We ran r2SCAN+rVV10 on a cubic V₃Sn(100)/orthorhombic Sb₂S₃(100) junction (remark: this method failed a lab check: work of separation) and found that its work per unit area to separate the interface into two free surfaces is 2.60 J m⁻². When a cubic Ir₃Ge₇(110)/cubic PbSe(110) junction is calculated with r2SCAN+rVV10 (remark: this method failed a lab check: work of separation), the work per unit area to separate the interface into two free surfaces is 1.05 J m⁻². When a tetragonal TiAlN₂(001) [rock salt (100)]/tetragonal SnO₂(110) junction is calculated with r2SCAN+rVV10 (remark: this method failed a lab check: work of separation), the work per unit area to separate the interface into two free surfaces is 2.44 J m⁻². We ran r2SCAN+rVV10 on an orthorhombic TiSi(110)/C49 ZrSi₂(001) junction and found that its work per unit area to separate the interface into two free surfaces is 2.24 J m⁻², its shortest film–substrate distance is 2.34 Å and its Φ(TiSi) − Φ(ZrSi₂) is -0.32 eV. When a B1 MgO(100)/half-Heusler YNiSb(100) junction is calculated with r2SCAN+rVV10, the work per unit area to separate the interface into two free surfaces is 0.80 J m⁻², the shortest film–substrate distance is 1.99 Å and the interface dipole is -1.38 eV. We ran r2SCAN+rVV10 on P21 HfZrO4(001) [ferroelectric hafnia (100)] on Fm-3m SrSe(100) and found that its work per unit area to separate the interface into two free surfaces is 0.79 J m⁻², its shortest film–substrate distance is 2.43 Å and its interface dipole is 1.09 eV. We ran r2SCAN+rVV10 on a zinc-blende BN(110)/cubic ZnTe(110) junction and found that its work per unit area to separate the interface into two free surfaces is 0.26 J m⁻², its shortest film–substrate distance is 3.25 Å and its interface dipole is 0.26 eV. We ran r2SCAN+rVV10 on a cubic FeNi₃(110)/monoclinic HfO₂(101̄) junction (remark: this method failed a lab check: work of separation) and found that its work per unit area to separate the interface into two free surfaces is 2.02 J m⁻². When a monoclinic As₂Se₃(010)/antiferroelectric PbZrO₃(100) junction is calculated with r2SCAN+rVV10, the work per unit area to separate the interface into two free surfaces is 0.51 J m⁻², the shortest film–substrate distance is 1.85 Å and the interface dipole is 0.68 eV. We ran r2SCAN+rVV10 on Fddd Sc2S3(001) on F-43m GaP(110) and found that its work per unit area to separate the interface into two free surfaces is 1.21 J m⁻², its shortest film–substrate distance is 2.37 Å and its interface dipole is -0.78 eV. When a matlockite-type BaHCl(001)/cubic In₂O₃(100) junction is calculated with r2SCAN+rVV10, the work per unit area to separate the interface into two free surfaces is 0.72 J m⁻², the shortest film–substrate distance is 2.45 Å and the interface dipole is -0.82 eV. When a cubic ZrC(100)/tetragonal AlInP₂(100) [zincblende (110)] junction is calculated with r2SCAN+rVV10 (remark: this method failed a lab check: work of separation), the work per unit area to separate the interface into two free surfaces is 1.53 J m⁻². When R-3m NaLuS2(0001) on Fm-3m CdO(100) is calculated with r2SCAN+rVV10, the work per unit area to separate the interface into two free surfaces is 0.60 J m⁻², the shortest film–substrate distance is 2.20 Å and the interface dipole is -1.55 eV. We ran r2SCAN+rVV10 on I-42d CuBSe2(103) on Immm Sr2PdO3(001) and found that its work per unit area to separate the interface into two free surfaces is 0.65 J m⁻², its shortest film–substrate distance is 1.91 Å and its interface dipole is 1.55 eV. We ran r2SCAN+rVV10 on a rhombohedral Sr₂NI(101̄1)/chalcopyrite MgGeP₂(110) junction and found that its work per unit area to separate the interface into two free surfaces is 0.62 J m⁻², its shortest film–substrate distance is 1.94 Å and its interface dipole is -0.93 eV. We ran r2SCAN+rVV10 on a tetragonal Zr₃GeO₈(101)/cubic Mg₂Ge(110) junction and found that its work per unit area to separate the interface into two free surfaces is 1.95 J m⁻² and its shortest film–substrate distance is 1.94 Å. We ran r2SCAN+rVV10 on a pyrite CuS₂(110)/orthorhombic Sr₂SnS₄(010) junction (remark: this method failed a lab check: work of separation) and found that its work per unit area to separate the interface into two free surfaces is 0.75 J m⁻². When a B1 ThSe(100)/orthorhombic CdP₂(100) junction is calculated with r2SCAN+rVV10 (remark: this method failed a lab check: work of separation), the work per unit area to separate the interface into two free surfaces is 0.77 J m⁻². When an α-GaF₃(101̄4)/cubic YN(100) junction is calculated with r2SCAN+rVV10, the work per unit area to separate the interface into two free surfaces is 1.01 J m⁻², the shortest film–substrate distance is 1.85 Å and the interface dipole is 3.10 eV. We ran r2SCAN+rVV10 on a cubic LaRh₂(100)/tetragonal Ba₂OTe(001) junction (remark: this method failed a lab check: work of separation) and found that its work per unit area to separate the interface into two free surfaces is 1.06 J m⁻². We ran r2SCAN+rVV10 on Fd-3m HfW2(100) on P4/nmm WO3(001) (remark: this method failed a lab check: work of separation) and found that its work per unit area to separate the interface into two free surfaces is 3.28 J m⁻². We ran r2SCAN+rVV10 on Fm-3m TiC(100) on Pnma Cs2S(001) (remark: this method failed a lab check: work of separation) and found that its work per unit area to separate the interface into two free surfaces is 0.44 J m⁻². When a cubic RbI(100)/anti-K2NiF4-type Ca₄Bi₂O(001) junction is calculated with r2SCAN+rVV10, the work per unit area to separate the interface into two free surfaces is 0.25 J m⁻², the shortest film–substrate distance is 3.47 Å and the interface dipole is -0.62 eV. We ran r2SCAN+rVV10 on P4/nmm BaZrN2(001) on F-43m BP(100) and found that its work per unit area to separate the interface into two free surfaces is 1.31 J m⁻² and its shortest film–substrate distance is 1.37 Å. When an orthorhombic MoP₂(010)/monoclinic As₂Te₃(100) junction is calculated with r2SCAN+rVV10 (remark: this method failed a lab check: work of separation), the work per unit area to separate the interface into two free surfaces is 0.33 J m⁻². We ran r2SCAN+rVV10 on an orthorhombic perovskite BaTiO₃(010)/orthorhombic Sc₂Se₃(001) junction and found that its work per unit area to separate the interface into two free surfaces is 1.36 J m⁻², its shortest film–substrate distance is 1.91 Å and its interface dipole is -0.44 eV. When a rhombohedral Bi(011̄2)/tetragonal Ba₂ZrO₄(001) junction is calculated with r2SCAN+rVV10 (remark: this method failed a lab check: work of separation), the work per unit area to separate the interface into two free surfaces is 0.46 J m⁻². When R-3 SbI3(01-12) on P4mm PbTiO3(100) is calculated with r2SCAN+rVV10, the work per unit area to separate the interface into two free surfaces is 0.30 J m⁻², the shortest film–substrate distance is 2.89 Å and the interface dipole is -0.16 eV. When a cubic PbTe(100)/monoclinic Al₂O₃(100) junction is calculated with r2SCAN+rVV10, the work per unit area to separate the interface into two free surfaces is 0.35 J m⁻², the shortest film–substrate distance is 3.35 Å and the interface dipole is -0.01 eV. When P42/mnm MgF2(110) on F-43m CdS(110) is calculated with r2SCAN+rVV10, the work per unit area to separate the interface into two free surfaces is 0.32 J m⁻², the shortest film–substrate distance is 2.34 Å and the interface dipole is 0.11 eV. When a tetragonal TiAl(110)/monoclinic As₂Te₃(100) junction is calculated with r2SCAN+rVV10 (remark: this method failed a lab check: work of separation), the work per unit area to separate the interface into two free surfaces is 2.04 J m⁻². When Ag(001) on top of rutile-type IrO₂(110) is calculated with r2SCAN+rVV10, the reversible work per unit area to separate the interface into two free surfaces is 1.84 J m⁻², the min(W_sep, 2γ_metal) is 1.84 J m⁻², the Young contact angle θ_Y is 65 deg and the interfacial separation is 1.54 Å.